* a-Al0.6Si0.4O1.093N0.404: r2SCAN+rVV10 (remark: a learned potential made the glass; this method failed its lab check; its conductivities tend to be low) κAF at 300 K 1.28 W/m·K, heat diffusivity at 300 K 0.578 mm²/s